{"formula": "amorphous phase of In-Ga-Zn-O with 4:2:3 cation stoichiometry", "case": "O atom (bonded to 1 In, 1 Ga and 2 Zn; 3.52 Å from the defect) at an O vacancy (charge +2; the missing O was bonded to 3 In and 1 Ga; nearest metals In at 2.0 Å, In at 2.4 Å, In at 2.7 Å, Ga at 2.9 Å and In at 3.2 Å)", "xc": "r²SCAN", "remark": "such values missed their lab check; a learned potential made the glass", "quadrupole coupling C_Q of ¹⁷O [MHz]": -2.82, "field-gradient asymmetry η": 0.52}